beta-dialuminium titanium pentaoxide | HSE | HSE06 maximum zone-center phonon frequency without the non-analytical term correction: 907 cm⁻¹ | IR intensity of the strongest mode (HSE06): 2312 km/mol per formula unit | HSE06 total integrated infrared absorption intensity per unit volume: 107.53 km/mol per Å³ | fraction of the total IR intensity in the strongest line (HSE06): 27 % | HSE06 frequency of the most intense IR mode: 575 cm⁻¹
Sc3AlO6 in R-3, (11-20) surface | r2SCAN+rVV10 | surface energy per unit area: 1.9 J m⁻²
PdGeTe4 in P2/m | r2SCAN+rVV10 | intermediate principal plasma energy normalized to the largest: 0.89 | integrated solar absorptance A_sol of an optically flat surface: 22 % | light transmittance τ_v of a layer of thickness 200 nm under daylight illumination: 0.00 % | negative of the ratio of the real to the imaginary part of the permittivity at 555 nm: 1.67 | reflectance R at λ = 555 nm: 81 % | reflectance difference between polarizations at 555 nm: 3 points
TaNb in Pm-3m | r²SCAN | cell volume per atom: 18 A^3/atom
Ca2AlCrO5 in Ima2 | HSE | calculated minimum vertical gap between the valence and conduction bands: 4.51 eV
ZrSe5 in Cmcm, no. 63 | optB86b-vdW | E_exf: 20.1 meV/Å^2
LiCo8O16 in P-1, no. 2 | r2SCAN+U+rVV10 (remark: without scattering by spins) | lattice thermal conductivity along the a axis at 300 K from the Boltzmann transport equation with r2SCAN+U: 34.73 W/(m·K) | lattice thermal conductivity along the b axis at 300 K (BTE, r2SCAN+U): 31.00 W/(m·K) | r²SCAN+U Boltzmann transport lattice thermal conductivity κ_lat along [001] at 300 K: 64.47 W/(m·K) | average κ_L at 300 K without isotope scattering (r2SCAN+U, phonon BTE): 45.60 W/(m·K) | phonon thermal conductivity κ_ph in the direction where it is highest, from the Boltzmann equation with r2SCAN+U at 300 K: 72.17 W/(m·K)
AlTi4N3 in P63/mmc | r2SCAN, for the best-conducting or the mean polarisation (remark: above a zero of ε1 at 1.24 eV that is too damped to count) | E_pl of the lowest plasmon mode (best-conducting or average polarization): 13.58 eV